Simulation summary

When TlScO2 in Pmmn is calculated with r2SCAN (remark: without LO-TO splitting), the top zone-centre optical mode is 580 cm⁻¹.
When ScO(HCO₂) in Pmm2 is calculated with r2SCAN (remark: without LO-TO splitting), the top zone-centre optical mode is 3059 cm⁻¹.
We ran r²SCAN+rVV10 on Br1 Ge1 I1 in Pnma (remark: without LO-TO splitting) and found that its top zone-centre optical mode is 221 cm⁻¹.
We ran r²SCAN+rVV10 on orthorhombic GeS in Pnma (remark: without LO-TO splitting) and found that its top zone-centre optical mode is 338 cm⁻¹.
We ran r²SCAN+rVV10 on Cl1 I1 Nb1 S2 in C2/m (remark: without LO-TO splitting) and found that its top zone-centre optical mode is 601 cm⁻¹.
We ran r²SCAN+rVV10 on LiBePdBr₅ (lithium beryllium palladium bromide) in P2₁/m (remark: without LO-TO splitting) and found that its top zone-centre optical mode is 561 cm⁻¹.
When Ba2 Cl1 Cs1 S4 Sn1 in P2₁/c is calculated with r²SCAN+rVV10 (remark: without LO-TO splitting), the top zone-centre optical mode is 385 cm⁻¹.
When Cu2CdTiTe4 in P-42m is calculated with r2SCAN (remark: without LO-TO splitting), the top zone-centre optical mode is 282 cm⁻¹.
We ran r2SCAN on Cs1 O6 Te1 V1 in C2 (remark: without LO-TO splitting) and found that its top zone-centre optical mode is 962 cm⁻¹.
When BiSeCl (bismuth selenochloride) in Pnma is calculated with r²SCAN+rVV10 (remark: without LO-TO splitting), the top zone-centre optical mode is 231 cm⁻¹.
We ran r²SCAN+rVV10 on Ba1 H1 I1 S1 in R3m (remark: without LO-TO splitting) and found that its top zone-centre optical mode is 2595 cm⁻¹.
We ran r2SCAN on La₂WO₆ (lanthanum tungsten oxide) in P2/c (remark: without LO-TO splitting) and found that its top zone-centre optical mode is 810 cm⁻¹.
We ran r²SCAN+rVV10 on CdAu₂Se₄ (cadmium gold selenide) in P4̄ (remark: without LO-TO splitting) and found that its top zone-centre optical mode is 227 cm⁻¹.
When orthorhombic CsAgCl₂ is calculated with r2SCAN (remark: without LO-TO splitting), the top zone-centre optical mode is 210 cm⁻¹.
We ran r2SCAN on F5 Rb1 Si1 in R32 (remark: without LO-TO splitting) and found that its top zone-centre optical mode is 877 cm⁻¹.
We ran r²SCAN+rVV10 on Li₂SiO₃ (lithium metasilicate) in Cmc2₁ (remark: without LO-TO splitting) and found that its top zone-centre optical mode is 1039 cm⁻¹.